Calculated properties

Si(100)-(2×1) passivated with one Cl per dimer atom (two per dimer), etch step (*Si)2GeCl2 + Cl2(g) → (*Si)GeCl3 + *SiCl (Cl2 breaking the Ge-Si back bond; once the site has reacted with 1 Cl2; Ge in place of the reacting Si atom), 1.18 nm² slab cell | r²SCAN+rVV10 (remark: not checked against measurements; includes the strain of a crowded layer) | E_ads before reaction (negative = bound): -0.19 eV | energy change from the separated reactants to the product: -2.39 eV
SiO₂(101) surface (α-cristobalite) bearing 4.9 OH/nm² as single silanols, reaction O-Hf(NEt2)3* + H2O → O-Hf(NEt2)2(OH)* + HNEt2 (co-reactant's ligand exchange; following O-H* + Hf(NEt2)4 → O-Hf(NEt2)3* + HNEt2; the grafted Hf is bonded to one O and one OH of the surface), in-plane supercell area 1.63 nm² | r²SCAN+rVV10 (remark: not checked against measurements) | E_ads before reaction (negative = bound): -0.84 eV | ΔE_rxn from the separated reactants to the separated products: -0.16 eV | energy of reaction from isolated reactants to isolated products, at the best site identified: -0.59 eV | product-complex energy relative to the separated reactants (products adsorbed, not yet desorbed): -0.89 eV | ΔE_des of the gaseous product: 0.73 eV